Calculated properties

vdW-DF-cx predicts that GeSe$_3$Sn$_2$ in C2/c (remark: doubtful: it includes the strain energy of another functional's geometry) has an energy relative to the Immm order of 1.966 meV/atom.

CHGNet 0.3.0 (machine-learned potential) predicts that NiPtTa in C2/m (at 3 GPa) has a volume of 15 Å³/atom.

PBEsol predicts that Au$_4$Ge$_4$La$_3$Y in C2/m has a theoretical band gap of 0.0 eV.

PBEsol predicts that Bi$_2$HfO$_6$Pb in R3 has an electron effective mass of 0.87 m_e.